HfMoS₅ (Pmn2₁, orthorhombic), on the lattice of TiMoS5 | PBEsol | mean distance to the nearest neighbour: 2.265 Å | mean distance from the Hf site to its 6 nearest neighbours: 2.456 Å
RuCoNi2 (R-3m), on the lattice of FeCoNi2 | PBEsol | mean distance to the nearest neighbour: 2.424 Å | mean distance from the Ru site to its 12 nearest neighbours: 2.492 Å
MoSn₂ (P6₂22, hexagonal), +1.6% biaxial strain in the (0001) plane, other dimensions held | PBEsol | mean distance to the nearest neighbour: 2.893 Å | shortest distance from Sn to its first shell of neighbours: 2.893 Å | longest distance from Sn to its first shell of neighbours: 3.095 Å
Cu3Au-type TiPt₃, +1% biaxial strain in the (110) plane, other dimensions held | PBEsol | mean distance to the nearest neighbour: 2.756 Å | shortest distance from Ti to its first shell of neighbours: 2.756 Å | longest distance from Ti to its first shell of neighbours: 2.784 Å